Calculated properties

## CsInAs (Immm, #71)
r²SCAN+rVV10 results
compression modulus: 19 GPa

## Sc6Ta2C7 (Fm-3m, #225)
DFT (LDA) results
compression modulus: 199 GPa

## NaLiGa2Te4 (I-4)
r²SCAN+rVV10 results
compression modulus: 28 GPa

## Ca8Mn15BeP16 (P1, #1)
DFT-r2SCAN results
compression modulus: 65 GPa

## osbornite (TiN)
DFT (LDA) results
compression modulus: 322 GPa
observed: bulk modulus = 292 GPa

## Sr3Te2Br2 (R-3m, #166)
r²SCAN+rVV10 results
compression modulus: 26 GPa

## Ni8Cu6Sb5 (I-4)
DFT-r2SCAN results
compression modulus: 147 GPa

## Nb4CoGa (P4/mcc, #124)
DFT-r2SCAN results
compression modulus: 187 GPa

## Li13W15N28 (P-3)
DFT-r2SCAN results
compression modulus: 200 GPa

## LaTi3Bi4 (Fmmm)
r²SCAN+rVV10 results
compression modulus: 75 GPa

## K2Nb3Se6 (P63/mcm, #193)
DFT-r2SCAN results
compression modulus: 51 GPa

## Ba3AgPb3 (C2/m, #12)
DFT-r2SCAN results
compression modulus: 27 GPa

## CaMg3O4 (Cmmm, #65)
DFT-r2SCAN results
compression modulus: 149 GPa

## LiV4C4 (I4/mmm, #139)
DFT-r2SCAN results
compression modulus: 185 GPa

## AgBeAuO4 (Cmme, #67)
r²SCAN+rVV10 results
compression modulus: 132 GPa

## HfZr2C2Te (P63/mmc, #194)
DFT-r2SCAN results
compression modulus: 168 GPa

## Li4MgZn2S5 (P-4m2, #115)
DFT-r2SCAN results
compression modulus: 58 GPa

## W8MnAl (Cmmm, #65)
DFT-r2SCAN results
compression modulus: 259 GPa

## Y(BF4)3 (Fm-3c, #226)
DFT-r2SCAN results
compression modulus: 36 GPa

## YSiBO5 (P21/c)
DFT-r2SCAN results
compression modulus: 157 GPa

## AgHg2BS4 (Pmn21)
r²SCAN+rVV10 results
compression modulus: 71 GPa

## LiAgAu2Ti2O6 (Ama2, #40)
DFT-r2SCAN results
compression modulus: 130 GPa

## Ti21Mo7N30 (P-31m, #162)
DFT-r2SCAN results
compression modulus: 271 GPa

## Ga7P7H3Cl3 (Cm, #8)
r²SCAN+rVV10 results
compression modulus: 41 GPa

## rutile MgF2 (P42/mnm)
DFT-r2SCAN results
compression modulus: 105 GPa
observed: bulk modulus = 101.9 GPa (adiabatic)

## NiAs-type NiTe (P63/mmc)
DFT-r2SCAN results
compression modulus: 107 GPa
observed: bulk modulus = 103 GPa

## ScZrAs2 (R-3m, #166)
DFT-r2SCAN results
compression modulus: 108 GPa

## Mg9Zn10SnTe20 (I-4, #82)
DFT-r2SCAN results
compression modulus: 42 GPa

## AgRh2Se4 (Fd-3m)
r²SCAN+rVV10 results
compression modulus: 97 GPa

## RuTa2O6 (P42/mnm)
DFT-r2SCAN results
compression modulus: 237 GPa

## Cs3Al12O5N9 (P-42m)
r²SCAN+rVV10 results
compression modulus: 30 GPa

## Gd3ScO6 (Cmc21, #36)
DFT-r2SCAN results
compression modulus: 141 GPa